Computed values

With transition-state theory on rev-vdW-DF2//r2SCAN+rVV10, we obtain for the ligand transfer F* + Hacac → acac* + HF, which hands acac to a top Si atom (originally bonded to 3 O and 1 F) on α-cristobalite SiO2(101) with 4.9 F atoms per nm² (1.63 nm² cell) (remark: r2SCAN+rVV10 missed its lab check on barriers; the products lie above the transition state) a log10(rate/s⁻¹) per free site, from the gas at 1 Torr and 150 °C of -9.5, a log10(rate/s⁻¹) per free site, from the gas at 1 Torr and 250 °C of -7.8, a log10(rate/s⁻¹) per free site, from the gas at 1 Torr and 350 °C of -6.5, a log10 of the surface reaction rate constant in s⁻¹ at 150 °C, from the adsorbed state of -1.8, a log10 of the surface reaction rate constant in s⁻¹ at 250 °C, from the adsorbed state of 0.8 and a log10 of the surface reaction rate constant in s⁻¹ at 350 °C, from the adsorbed state of 2.6.
Calculations on the reaction Ge2H6(g) → Ge2H5* + H* (dissociative adsorption) at two top atoms that surface each other across a trough (bare Si and bare Si) on H-terminated Si(110) except at the reaction site (1.25 nm² cell) with transition-state theory on RPBE//r2SCAN+rVV10 (remark: r2SCAN+rVV10 missed its lab check on barriers; a barrierless path may exist) yield a log10(rate/s⁻¹) per free site from the gas at 1 Torr, 400 °C of -1.1, a log10(rate/s⁻¹) per free site from the gas at 1 Torr, 600 °C of -0.5, a log10(rate/s⁻¹) per free site from the gas at 1 Torr, 800 °C of -0.1 and a log10(rate/s⁻¹) per free site from the gas at 1 Torr, 1000 °C of 0.3.
Calculations on the etch step (*Si)2(*SiH)GeH + H2O(g) → (*Si)(*SiH)GeH(OH) + *SiH (H2O breaking the Ge-Si back bond) on Si0.5Ge0.5(100) (2×1) reconstruction with one H on each atom of the dimers (at a site where one Ge atom starts bonded to H at 1.54, Si at 2.40, Si at 2.41, Si at 2.44 Å, 1.22 nm² cell) with transition-state theory on HSE06-D3(BJ)//r2SCAN+rVV10 (remark: r2SCAN+rVV10 missed its lab check on barriers; one random arrangement of the alloy) yield a log10(rate/s⁻¹) per free site, from the gas at 1 Torr and 25 °C of -24.9, a log10(rate/s⁻¹) per free site, from the gas at 1 Torr and 250 °C of -13.2, a log10(rate/s⁻¹) per free site, from the gas at 1 Torr and 600 °C of -6.9, a log10 of the surface reaction rate constant in s⁻¹ at 25 °C, from the adsorbed state of -18.6 and a log10 of the surface reaction rate constant in s⁻¹ at 250 °C, from the adsorbed state of -5.8.